We ran HISS+SOC on Sr2VN3(001) surface [C2/c] (12.2 Å thick) and found that its theoretical bandgap is 3.25 eV.